Computed values

Crystal & System & Functional & Remark & Result \\
\hline
Co at the Cu(111)/α-quartz SiO$_2$(0001) coincidence interface with O-terminated SiO$_2$ & one impurity atom per 0.66 nm², near-coincidence match of 4:1 surface cells, in-plane rotation 0°, misfit accommodated by straining SiO$_2$ 2.8% and 2.8% & DFT (PBEsol) & the same calculation in r2SCAN missed its lab check; an idealized interface, with no sites tried inside the SiO2; the conductor would break within itself first; the bare oxygen-rich face may have a lower form & Rice-Wang change in cleavage work per impurity atom (negative when embrittling), impurity left on the Cu side of the cleaved interface -0.20 eV \\
a Si vacancy with added 3 H near the interface of SiO2 on the polar faces of 4H-SiC & 3.2 Å into the 4H-SiC from interface 1, the Si face, (0001), of 4H-SiC against SiO2 & DFT (r2SCAN) & one site in one model; shallow levels aren't counted & most stable defect charge state at the valence-band edge of 4H-SiC 0.00 e; lowest-formation-energy charge state at the 4H-SiC conduction band minimum -1 e \\
amorphous InGaZnO4 with 6.9 OH per nm² & reaction OH* + aniline → NHPh* + H2O, 1.16 nm² cell & optB88-vdW//r²SCAN+rVV10 & not checked against measurements; one patch of a glass that a learned potential made; other bonds change too; the slab has a lower form & ΔE$_{rxn}$ (separated reactants → separated products) 0.27 eV; gaseous product desorption energy 0.97 eV \\
interstitial O in amorphous In-Ga-Zn oxide (In:Ga:Zn = 3:1:2) & charge -1, with O bonded to In at 2.26 Å, In at 2.30 Å & DFT (r2SCAN) & a learned potential made the glass; a lower form of another sort isn't counted; the holes would rather be in the valence band & Bader charge on that O atom -0.92 e \\